Al2In2NPAs2 (#25) by revTPSS (remark: doubtful: it includes the strain energy of another functional's geometry) -> energy of mixing from In4NPAs2 and Al4NPAs2 in the Pmm2 structure 38.68 meV/atom
ZrTiSnS6 (P3m1), Ta substituting for Ti, 1 in 4 by r²SCAN+D3(BJ) -> lattice constant a 3.588 Å, lattice constant c 17.52 Å, mean distance from the doped site to its 6 nearest neighbours 2.478 Å, change in volume per atom 0.131 %
TiMoSeTe3 (#12) by r²SCAN+rVV10 -> density of states within about 0.4 eV of the Fermi level 0.589 states/eV per atom
SrCaRhGa (#160) by PET-OMAD-S (machine-learned potential) -> shear modulus (Hill average) 15.51 GPa, Young's modulus (Hill average) 40.72 GPa, elastic constant C11 65.55 GPa, elastic constant C12 40.10 GPa, elastic constant C13 14.81 GPa, elastic constant C33 60.41 GPa
Cd3ZnSTe3 (11-20) (#160), film thickness 4.4 Å by DFT (PBEsol) -> electron affinity 3.43 eV
RhPdZnGa (P4mm), (110) surface, 8.6 Å film by hybrid DFT (HSE06) -> work function 4.77 eV
Hf3TiAu4 (Fmm2) by MACE-MPA-0 (machine-learned potential) -> shear modulus (Hill average) 22.50 GPa, Young's modulus (Hill average) 63.77 GPa, highest zone-centre vibration of the computed cell 171.7 cm⁻¹, Poisson's ratio (Hill average) 0.417, longitudinal speed of sound in a polycrystal 3.245 km/s, transverse speed of sound in a polycrystal 1.226 km/s
NiCu6Zn (#123), neutral zinc vacancy defect, 32-atom host supercell by DFT (r2SCAN) -> mean outward shift of the defect site's first shell of neighbours -0.039 Å, largest shift of a host atom 0.055 Å
CoPt2Pd2 (#139) by DFT (PBEsol) -> bulk modulus 237 GPa
BaPd2InGe (P4/nmm), (100) surface, 9.0 Å film by DFT (r2SCAN) -> work function 3.31 eV
La2CuSi (R3m) by PET-OMAD-S (machine-learned potential) (remark: doubtful: it relaxed to a cell whose proportions differ from the given one's by over 8%; without LO-TO splitting) -> highest zone-center phonon 297 cm-1
Ir2Co (100) (#12), film thickness 14.0 Å by SOGGA -> density of states within about 0.2 eV of the Fermi level 1.321 states/eV per atom, spin polarisation near the Fermi level -7.23 %, largest spin moment on one atom 1.596 μB
Sc2Fe3Al (10-10) (#194), film thickness 4.3 Å by hybrid DFT (HSE06) -> calculated band gap 0.00 eV
CaBi2O4 (#166) by DFT-LDA -> elastic constant C44 -0.19 GPa
Mn2CoO6 (#162), isolated sheet, 1L by r²SCAN+D3(BJ) -> formation energy -1.60 eV/atom
Au2GaTe3 (010) (#9), film thickness 13.1 Å by PET-OMAD-S (machine-learned potential) -> surface energy 0.26 J/m2
LaTaO4 (#15) by hybrid DFT (HSE06) -> formation energy -3.40 eV/atom
FeIrGa (10-10) (#189), film thickness 10.3 Å by PET-OMat-S (machine-learned potential) -> surface energy 1.72 J/m2
kyanite (Al2SiO5), manganese substitutional on aluminum (site 4 of 4), substituted fraction x = 1/8 by LDA+U -> calculated widest gap near the Fermi level 1.542 eV, calculated gap between filled and empty levels 1.542 eV [experimental value: undoped Al2SiO5 (kyanite, P-1): band gap 9.4 eV (300 K, normal-incidence specular reflectance)]
MoPt2Si3 (Pmc21), Cu substituting for Pt (10-fold site), 1 in 8 by DFT (r2SCAN) -> lattice constant a 3.463 Å, lattice constant b 9.195 Å, lattice constant c 5.503 Å, mean distance from the doped site to its 10 nearest neighbours 2.638 Å, change in volume per atom -0.759 %
InSb2Se3 (#164), lead substitutional on antimony (3-fold site), substituted fraction x = 1/12 by DFT-LDA -> calculated gap between filled and empty levels 0.000 eV
ZrTiCSe (P63mc) by DFT (r2SCAN) -> lattice constant a 3.380 Å, lattice constant c 12.11 Å
Pd7In3 (C2/m), neutral Pd vacancy (site 2 of 4), 30-atom cell, Pd-rich by DFT (PBEsol) (remark: doubtful: it relaxed to a cell whose proportions differ from the given one's by over 8%) -> formation energy 1.18 eV
SnGeO4 (001) (#47), film thickness 9.8 Å by SCAN (remark: doubtful: it includes the strain energy of another functional's geometry) -> surface energy 1.31 J/m2